First-principles data

## bare Cu(111), reaction Cl* + H* → HCl (ligand's removal by adsorbed hydrogen; following HCl → Cl* + H*), 0.88 nm² cell
rev-vdW-DF2//r²SCAN+rVV10 results
remark: not checked against measurements
barrier height: 1.29 eV
backward barrier from the adsorbed products: 0.23 eV
overall barrier height, largest energy difference between any state and a later, higher one, counting desorption: 1.29 eV

## fluorinated rutile SnO2(110), with 4.7 terminal F and 4.7 bridging F per nm², etch step *SnF + *O + HF(g) + H2O(g) → *SnF-F + *O-H + H2O(g), where F is shared with Sn and Sn (HF splitting its H-F bond over SnF and O, with H2O as the proton's relay), 1.29 nm² cell
r²SCAN+rVV10 results
remark: not checked against measurements; other bonds change too; sensitive to the slab's thickness
ΔE (separated reactants → separated products, best site): 0.98 eV

## N(CH3)2 ligand loss, Mo((CH3)3CN)2(N(CH3)2)2* → Mo((CH3)3CN)2(N(CH3)2)* + N(CH3)2*, on the (110) surface of molybdenum carrying 4.6 preadsorbed CO per nm², cell cross-section 1.75 nm^2
harmonic transition-state theory on optB88-vdW//rev-vdW-DF2 results
remark: the same calculation in rev-vdW-DF2 missed its lab check on clean surfaces' barriers; may be too fast, as any rise to the separated fragments isn't counted
log10 kf(200 °C) in s⁻¹: 6.1
log10 kf(300 °C) in s⁻¹: 7.3
log10 kf(400 °C) in s⁻¹: 8.2

## aqueous-phase hydrolysis of the Ge-Si linkage by water in the GeH2(SiH3)-SiH3 cluster representing SiGe, no-adduct direct mechanism, +1 explicit H2O, neat water
r²SCAN-D4/SMD//B3LYP-D4 results
remark: this method missed its lab check; the change with temperature is unreliable; ωB97M-V's barriers for Ge and SiGe are far above those from measured etch rates
decadic logarithm of the Eyring–Polanyi rate per bond in s⁻¹ at 80 °C in neat water: -17.9
decadic logarithm of the Eyring–Polanyi rate per bond in s⁻¹ at 160 °C in neat water: -13.3

## amorphous mixed oxide of indium, gallium and zinc in the atomic proportions 10:1:1, O atom (of a hydroxyl; neighbours In at 2.25 Å (which has 6 O), In at 2.27 Å (6 O), In at 2.28 Å (6 O); H at 0.983 Å; 0.98 Å from the defect) at interstitial H (charge +1; as a hydroxyl; nearest metals In at 2.8 Å, In at 2.9 Å, In at 2.9 Å, In at 3.0 Å and In at 3.0 Å), broadened by 1 eV, energy scale aligned to the experimental peak of ZnO
LAK with a full core hole on r²SCAN geometries results
remark: such values missed their lab check; a learned potential made the glass; includes a lasting rearrangement of the glass
O K-edge absorption threshold (taken at a cross-section of 0.25 Mb): 533.46 eV
center of gravity of the O K-edge absorption from 528 to 548 eV: 539.43 eV
energy position of peak 1 of 4 in the O K-edge X-ray absorption near-edge structure: 534.9 eV
O K-edge NEXAFS peak energy (2nd peak out of 4): 537.1 eV
photon energy at the 3rd of 4 O K-edge absorption maxima: 539.7 eV
4th peak energy in O K-XANES (of 4 peaks): 543.6 eV

## near-interface oxygen vacancy in a-La2O3/a-SiO2, 4.6 Å from interface 2 in a-SiO2, coordinated by 2 Si
HSE06 results
remark: one site in one model
total spin moment in charge state -2: 0.00 μ_B
shortest Si–Si internuclear distance across the vacancy with defect charge q = -2: 2.46 angstrom

## a Ga vacancy near the interface of Al2SiO5 on GaN(0001), 3.5 Å into the GaN from interface 1, the Ga face, (0001), of GaN against Al2SiO5, at a site bonded to 4 N
HSE06 results
remark: one site in one model; the defect moves or rebonds away from this site; includes a wider rearrangement of the stack; not converged with the cell's size; this method missed its lab check; includes rebonding
trap energy ET − Ev in GaN band-edge reference, vertical transition +2 → +3: 0.49 eV
reorganisation energy released in charge state +3 after vertical charge transition from +2: 1.10 eV
ΔQ = (Σ mi ΔR_i²)^½ between charge states +3 and +2: 4.4 amu^½ Å

## Si2N2O (Cmc21), vanadium (V, which isn't a vacancy) on Si's site, charge -2, spin 3/2, about C1 symmetry, nucleus: Si with 1 O at 1.65 Å and 3 N at 1.65 to 1.76 Å, 2.99 Å from the atom with the most spin
r²SCAN on HSE06 geometries results
net spin within the atom's Voronoi cell: 0.021 electrons

## reaction Ni(iPr-dad)2* → Ni(iPr-dad)* + iPr-dad* on Ni(111), iPr-dad: 1,4-diisopropyl-1,4-diazabutadiene
rev-vdW-DF2 results
remark: this method puts whole depositions too far uphill
reaction energy for separately adsorbed reactants and products: -0.73 eV

## InGaZnO4 (P2/m), W on In's site next to a vacancy of Ga, Ga and Zn ordered in rows, charge -1, spin 1/2, on the In site with 6 O at a mean 2.19 Å, about C1 symmetry, nucleus: In with 6 O at 2.12 to 2.26 Å, 3.34 Å from the atom with the most spin
DD-PBE0 on HSE06 geometries results
remark: sensitive to the k-mesh; the isotropic part lacks core polarization
A_iso(¹¹⁵In): 316 MHz
¹¹⁵In anisotropic HF coupling A_aniso (A∥ = A_iso + 2A_aniso): 4.72 MHz

## β-Ga2O3 (C2/m, No. 12), Hf_Ga–Li_Ga, charge +1, spin 1, on the Ga site with 4 O at a mean 1.84 Å and the Ga site with 6 O at a mean 2.00 Å, about C1 symmetry, nucleus: Ga with 6 O at 1.92 to 2.09 Å, 2.02 Å from the atom with the most spin
PBEsol on HSE06 geometries results
nuclear quadrupole coupling constant (NQCC) of gallium-69: 10.8 MHz
net spin within the atom's Voronoi cell: -0.005 electrons

## single Bi atom adsorbed on Zn(0001)
RPBE results
remark: the same calculation in r2SCAN+rVV10 missed its lab check on metal adatoms
Eb of the adatom relative to the free atom (negative = bound): -1.612 eV

## the gas-phase oxidative addition Pt(CH2CHCH2)2 + HCl → PtH(CH2CHCH2)2Cl
transition-state theory with Eckart tunneling on r²SCAN-D4//ωB97X-D3(BJ) results
remark: the same calculation in ωB97M-V missed its lab check on rates; may be far slower at low pressure
log10 of the high-pressure-limit rate constant (cm³ molecule⁻¹ s⁻¹) at 100 °C: -22.1
log10 of the high-pressure-limit rate constant (cm³ molecule⁻¹ s⁻¹) at 200 °C: -20.1
log10 of the high-pressure-limit rate constant (cm³ molecule⁻¹ s⁻¹) at 300 °C: -18.8
log10 of the high-pressure-limit rate constant (cm³ molecule⁻¹ s⁻¹) at 400 °C: -17.9

## monoclinic ZrO2 (P21/c, No. 14), Y_Zr–H_i, charge -1, spin 1/2, about C1 symmetry, nucleus: Zr with 7 O at 2.03 to 2.29 Å, 3.32 Å from the atom with the most spin
DD-PBE0 on HSE06 geometries results
remark: not checked against measurements; this charge is never the stable one
quadrupole interaction constant eQV_zz/h for zirconium-91: -21.9 MHz

## bulk CaF2 (Fm-3m), etch reaction CaF2(s) + CO(g) → CaF2(CO)(g)
RPBE//r²SCAN+rVV10 results
remark: only r2SCAN+rVV10 has a lab check's verdict
net reaction energy per atom removed: 2.95 eV

## W2C (P-31m, No. 162), Sn diffusing by the vacancy mechanism, W-substitutional, in a pair with V_W, rich limits at Δμi = 0 or zero vacancy formation energy, whichever is reached first, without other compounds
r²SCAN results
remark: this method missed its lab check; diffusion in real samples may be far faster
Ea for diffusion, equilibrium cv, W-rich: 3.71 eV
Ea for diffusion, equilibrium cv, C-rich: 3.66 eV

## w-AlN, C_N–Ca_Al, ground-state structure at each charge state q
HSE06 results
remark: the pair may not be bound; not checked against measurements
formation energy change ΔE_form at the VBM for defect charge -2 and a -1.5% hydrostatic change in cell volume: 338 meV
formation energy change ΔE_form at the VBM for defect charge -2 and a +1.5% hydrostatic change in cell volume: -338 meV
E_form(ε_biax = -2%) − E_form(ε_biax = 0), (001) plane, q = -2, EF = EV: 1295 meV
E_form(ε_biax = +2%) − E_form(ε_biax = 0), (001) plane, q = -2, EF = EV: -1342 meV
change in defect formation energy at -1% strain under uniaxial stress along [100] for charge state -2, most favorable orientation, Fermi level at the VBM: 238 meV
change in defect formation energy at +1% strain under uniaxial stress along [100] for charge state -2, most favorable orientation, Fermi level at the VBM: -246 meV

## ScAl (Pm$\bar{3}$m), substitutional Bi on the Al site, chemical potentials bounded by the elemental phases or spontaneous vacancy formation, competing compounds not considered
optB86b-vdW on r²SCAN geometries results
remark: not checked against measurements
defect formation energy of dissolved Bi, Sc-rich chemical potentials, bulk Bi reference: 0.03 eV
defect formation energy of dissolved Bi, Al-rich chemical potentials, bulk Bi reference: 0.98 eV

## sphalerite-type CdTe, Al_i, under the most favourable growth conditions for the dopant, Δμ_Al = 0 eV relative to the elemental phase
r²SCAN+rVV10 with HSE06 band edges results
remark: a lower state may be missing; not checked against measurements
ΔEf(q = +3) with the Fermi energy at the VBM: -0.56 eV

## the gas-phase ligand exchange GeH2(CH2CH3)2 + Zn(C2H5)2 → GeH(CH2CH3)3 + ZnH(C2H5)
ωB97M-V//ωB97X-D3(BJ) results
quantum tunnelling correction factor at 100 °C from the Eckart model for the highest transition state: 1
quantum tunnelling correction factor at 200 °C from the Eckart model for the highest transition state: 1
quantum tunnelling correction factor at 300 °C from the Eckart model for the highest transition state: 1
quantum tunnelling correction factor at 400 °C from the Eckart model for the highest transition state: 1

## NH2 on fluorinated hexagonal-phase La2O3(0001) with F at a surface density of 15.0 nm⁻², intact molecule, surface coverage 0.83 nm^-2
r²SCAN+rVV10 results
remark: not checked against measurements; one of several forms of this termination; the surface is metastable, as it has a lower form
electronic adsorption energy ΔE_ads, exothermic negative: -0.75 eV

## a Ge dangling bond (backed by two Si and one Ge) with added O near the interface of SiO2 on relaxed Si0.5Ge0.5(001), 0.9 Å into the Si0.5Ge0.5 from interface 1
HSE06 results
remark: one site in one model; the passivant also bonds to other atoms; its rebonding leaves an atom further out short of a bond; this method missed its lab check
73Ge isotropic hyperfine interaction at the main spin-bearing atom, charge state 0: -103.2 MHz

## amorphous Si3N4 with 4.3 F and 4.3 NH per nm², etch step (*N)2(*NH)SiF + HCl(g) → (*N)(*NH)SiClF + *NH (HCl breaking the Si-N back bond (to *N)), at the Si that starts bonded to F at 1.59, N at 1.69, N at 1.80 and N at 1.84 Å, whose 1.80 Å bond breaks, 1.16 nm² cell
r²SCAN+rVV10 results
remark: this method missed its lab check on barriers; its edge-sharing tetrahedra may be unusually reactive; one patch of a glass that a learned potential made; one site of one small amorphous model; the surface is metastable, as it has a lower form
reaction barrier measured from the adsorbed initial state: 1.12 eV
relative TS energy (separated reactants = 0): 0.72 eV

## Gd-doped polar orthorhombic HfO2 (Pca2₁) with Gd on 6.25% of cation sites and charge-compensating vacancies on 1.56% of O sites, -3% biaxial strain relative to the polar phase's (111) plane, lowest-energy orientation for this phase, one Hf30Gd2O63 SQS cell
r²SCAN+rVV10 results
remark: not checked against measurements
energy relative to the polar orthorhombic Pca2_1 film: -3.5 meV per formula unit

## amorphous HfO2 on an amorphous SiO2 substrate, Hf atom (bonded to 1 H at 1.97 Å, 5 O at 1.98 to 2.36 Å and 1 Si at 2.79 Å; bonded to the added H; 1.3 Å into the amorphous HfO2 from the interface) at an O vacancy with added H (charge -1; 1.6 Å into the amorphous HfO2 from the interface) in a stack
HSE06 ΔSCF results
remark: atoms' shifts narrowly missed their lab check; one small model of the interface; includes a wider rearrangement of the stack; atoms move off their sites; the frozen core made Hf's shifts 21% too large in test molecules
Hf 4f XPS peak shift toward higher binding energy from the average position inside the amorphous HfO2 before the defect is introduced: -0.96 eV

## amorphous In-Ga oxide (In:Ga = 2:1), O atom (bonded to 3 In and 1 Ga; 3.03 Å from the defect) at an O vacancy holding two H (charge +2; as one H on metal and a hydroxyl; the missing O was bonded to 2 In and 2 Ga; nearest metals Ga at 1.8 Å, Ga at 1.9 Å, In at 2.7 Å, In at 3.2 Å and Ga at 3.5 Å)
LAK on r²SCAN geometries results
remark: such values missed their lab check; a learned potential made the glass; includes a lasting rearrangement of the glass
electric quadrupole coupling constant C_Q of the O-17 nucleus: 1.36 MHz

## zircon-type ZrSiO4, v_Si, charge 0, spin 1, about C1 symmetry, nucleus: O with 1 Si at 1.63 Å and 2 Zr at 2.16 to 2.24 Å, 3.32 Å from the atom with the most spin
r²SCAN on HSE06 geometries results
remark: a lower, rearranged state exists; the state is in doubt; in a test radical the isotropic part was over 25% off the all-electron value
isotropic ¹⁷O HFCC: -2.13 MHz
uniaxial hyperfine constant b of the oxygen-17 nucleus (A∥ = a + 2b): -1.71 MHz

## gaseous Ru(C9H5F3N3)2(CO)2 (C9H5F3N3 has SMILES FC(F)(F)c1cc(-c2ccccn2)[n-]n1), from the crystal with space group Pbca, 8 formula units per primitive cell
rev-vdW-DF2 results
magnitude of the molecular dipole: 10.30 D
⟨Ru–C⟩: 1.877 angstrom
⟨Ru–N⟩: 2.098 angstrom

## 1H-NbS2 monolayer, free-standing, with one top-side S point vacancy and one Re atom
rev-vdW-DF2 results
remark: not checked against measurements
out-of-plane migration barrier through the layer, starting at the deepest site: 1.75 eV

## GaAs (F-43m) at a substitutional Ca doping level of 3.4×10²⁰ cm⁻³ (Ga-site dopant fraction x = 1.56%), periodic dopants in charge state q = 0, undoped lattice parameters from r2SCAN, w/o SOC
r²SCAN results
remark: not checked against measurements
depth of EF below the valence-band edge for rigid undoped-host bands with the same hole count: 0.143 eV
Fermi-level density of states N(EF) for the same number of holes in rigid host bands: 3.7e+21 per eV per cm³

## RhSi (Pnma), Cl trapped at a vacancy of Rh, Cl next to 4 Si and 1 Rh, including the vacancy's formation, Cl taken from HCl with release of H2, removed Rh referred to the pure element
r²SCAN results
remark: not checked against measurements
solution energy without ZPE correction: 5.12 eV
heat of solution with zero-point correction: 5.12 eV

## F adatom layer on the (100) face of rhodium, cell cross-section 1.16 nm^2
r²SCAN+rVV10//rev-vdW-DF2 results
remark: lies above a mixture of thinner and denser layers in rev-vdW-DF2
E_f per adsorbate at 16.3 nm⁻² (average, referenced to F2(g)): -2.48 eV